Calculations on CsICl3 in I4/mmm with r2SCAN+rVV10 yield an atomic volume of 38.7 Å3/atom.
Calculations on Ni6Co3S8 in Imm2 with r²SCAN yield an elastic shear modulus of 42.4 GPa, a Young modulus of 110 GPa, a Poisson's ratio of 0.30, a calculated density of 5.30 g/cm3, a modulus of hydrostatic compression of 92.5 GPa and an A_U of 0.35.